When BaCoSi2 (Pmmn) is calculated with GGA-PBEsol, the DOS near E$_{F}$ (about ±0.4 eV) is 0.542 states/eV per atom.
When neutral antisite Cu on the Mg sublattice in Cu$_{3}$Pd$_{3}$Mg$_{2}$ (#47) (32-atom cell, chemical potentials of the pure elements) is calculated with r²SCAN+D3(BJ)-ATM, the ΔE$_{f}$ is 1.21 eV.
We ran HSE on ordered HgSe$_{0.5}$Te$_{0.5}$ (#115) and found that its theoretical energy separation between the highest filled and lowest empty states is 0.000 eV.
When La3YSn4 (Cm) is calculated with r²SCAN, the formation energy per atom is -0.89 eV per atom.
We ran HSE on the (100) surface of V2WSi2 (P4/mbm) (9.7 Å film) and found that its DOS near E$_{F}$ (about ±0.2 eV) is 0.458 states/eV per atom.
When the (001) facet of Ga$_{2}$RhMg$_{3}$ (#71) (7.7 Å slab) is calculated with r²SCAN, the DOS near E$_{F}$ (about ±0.2 eV) is 0.504 states/eV per atom.
When AgCd$_{3}$Sc$_{8}$ (#12) is calculated with r²SCAN, the crystal density is 4.894 g/cm³, the average nearest-neighbor distance is 3.051 Å, the cell length a is 9.242 Å, the b lattice parameter is 9.246 Å, the length of lattice vector c is 6.795 Å and the interaxial angle β in the conventional cell is 109.8 degrees.
When In$_{4}$AuTi$_{5}$ (#123) is calculated with LDA (remark: doubtful: it includes the strain energy of another functional's geometry), the formation energy per atom is -0.27 eV per atom.
When Cs2AsP2 (C2/m) is calculated with HSE (remark: doubtful: the cell and its end members may not have kept one structure), the excess enthalpy over a mechanical mixture of Fmmm Cs$_{2}$As$_{3}$ and Fmmm Cs$_{2}$P$_{3}$ is 19.69 meV atom⁻¹.
When the (100) facet of HgCd$_{2}$S$_{2}$Se (#36) (6.3 Å slab) is calculated with GGA-PBEsol, the conduction band minimum below the vacuum level is 4.25 eV.
We ran MACE-MPA-0 (machine-learned potential) on AgCs$_{2}$Cl (#63) and found that its V/N is 47.0 A^3/atom.
We ran MACE-MPA-0 (machine-learned potential) on Sn$_{2}$Fe$_{3}$MnF$_{12}$ (#5) and found that its maximum zone-centre vibrational frequency of the computational cell is 377.2 cm⁻¹.
We ran r²SCAN+D3(BJ) on the (0001) facet of hcp elemental barium (#194) (10.7 Å slab) and found that its WF is 2.31 eV. As measured, Ba (Im-3m) has a work function of 2.5 eV (approximate value, photoelectric).
When Ba2CuAsO (P21/m) is calculated with SOGGA11, the V/N is 25.8 A^3/atom.
We ran HSE on the (001) surface of ZrTa5Ru6 (P2/m) (13.6 Å film) (remark: doubtful: it includes the strain energy of another functional's geometry) and found that its surface energy σ is 2.39 J m-2.
When Zn at the Ag position (site 2 of 2) in Ag$_{2}$SbAlTe$_{4}$ (#82) (substituted fraction x = 1/10) is calculated with GGA-PBEsol (remark: doubtful: the moment doesn't fit the electron count, so bands are partly filled on this k-mesh), the total spin moment per cell is 0.740 μ_B and the maximum local spin moment is 0.046 μ_B.
We ran HSE on the (001) facet of ullmannite-type BiIrTe (16.3 Å slab) and found that its ionization potential is 4.96 eV.
We ran GGA-PBEsol on the (110) facet of NiWTi$_{2}$ (#123) (6.6 Å slab) and found that its DOS near E$_{F}$ (about ±0.2 eV) is 1.431 states/eV per atom.
We ran HISS on AgMgBaGe$_{2}$ (#119) and found that its DOS near E$_{F}$ (about ±0.4 eV) is 0.232 states/eV per atom.
We ran PBEsol+DMFT on the (110) surface of WCrFeAl (F-43m) (6.2 Å film) and found that its maximum long-time d-shell magnetic moment in the paramagnetic phase is 2.971 μ_B and its largest instantaneous d-shell moment m$_{inst}$ is 3.346 μ_B.
When the neutral Ag vacancy in InZn$_{3}$Ag$_{3}$ (#176) (28-atom cell, chemical potentials of the pure elements) is calculated with HSE (remark: doubtful: it includes the strain energy of another functional's geometry), the ΔE$_{f}$ is 0.53 eV.
We ran GGA-PBEsol on the (100) surface of Ir3RhAl4 (I4/mmm) (4.2 Å film) and found that its WF is 5.02 eV.
When a 2D sheet of VZrSe$_{4}$ (#10) (2L) is calculated with HISS, the WF is 6.63 eV.
When Ba3Mg3Au6Zn2Cd (C2) is calculated with SevenNet-l3i5 (machine-learned potential), the V/N is 25.6 A^3/atom.